Simulation summary

Q: What does RPBE//r2SCAN+rVV10 give for the etch step *NbOF + *F → NbOF2(g) (the Nb is an adatom, and takes F from the terrace) on Nb(110) with 3.3 F per nm² on its terrace (1.23 nm² cell) (remark: not checked against measurements; a higher saddle may lie on the way; its electronic state is in doubt)?
A: The activation barrier is 0.37 eV.

Task: estimate the rev-vdW-DF2//r2SCAN+rVV10 result for the etch step (*N)2SiF2 + H(g) → (*N)SiF2• + *NH (H• breaking the Si-N back bond, from the N side; once the site has reacted with 1 HF; the site also has a dative bond to *NH2) on β-Si3N4(0001) terminated with 6.0 NH2/nm² and 6.0 NH/nm² (surface unit cell of 1.50 nm²) (remark: r2SCAN+rVV10 missed its lab check on barriers; semilocal DFT tends to lower or remove radicals' barriers).
Answer: activation barrier (from the adsorbed state) 0.35 eV, transition-state energy (relative to the separated reactants) 0.25 eV and overall barrier (largest rise from any state to a later one) 0.35 eV

Task: estimate the rev-vdW-DF2//r2SCAN+rVV10 result for the reaction Ru(PhEt)(Et-chd·H)* + H2 → RuH(PhEt)* + Et-chd·H2 on amorphous Al2O3 with 7.2 OH per nm², carrying the product of O-H* + Ru(PhEt)(Et-chd) → O-Ru(PhEt)(Et-chd·H)* (1.11 nm² cell) (remark: not checked against measurements; a higher saddle may lie on the way; a lower path may exist; its electronic state is in doubt; one patch of a glass that a learned potential made; the slab has a lower form).
Answer: activation barrier (from the adsorbed state) 1.47 eV and transition-state energy (relative to the separated reactants) 1.36 eV

Task: estimate the RPBE//r2SCAN+rVV10 result for the etch step *Sr + *OH + HF(g) + H2O(g) → *Sr-F + H2O(g) + H2O(g) (HF turning OH into H2O, with H2O as the proton's relay, with its F going to Sr) on hydroxylated tetragonal SrTiO3(001), SrO-ended, with 3.3 OH that bridge two Sr and 3.3 lattice OH per nm² (1.21 nm² cell) (remark: not checked against measurements; a higher saddle may lie on the way; the saddle covers only a later part of the step; the saddle may be that of another motion; the surface is metastable, as it has a lower form).
Answer: activation barrier (from the start of the path) 0.04 eV, transition-state energy (relative to the separated reactants) -1.50 eV and overall barrier (largest rise from any state to a later one, desorption included) 0.71 eV